Calculated properties

- Cd5Zn2Se3Te4 (space group #1), neutral antisite Zn on the Te sublattice (Zn_{Te}) (site 3 of 4), 28-atom cell: optB88-vdW calculated largest energy gap near the Fermi level 0.281 eV, calculated energy of the lowest unoccupied state relative to the highest occupied state 0.281 eV
- Sn2Ge3Si3 (space group #38), substitutional Pb on the Sn site (Pb_{Sn}), 1 in 8: hybrid DFT (HSE06) calculated largest energy gap near the Fermi level 0.373 eV, calculated energy of the lowest unoccupied state relative to the highest occupied state 0.373 eV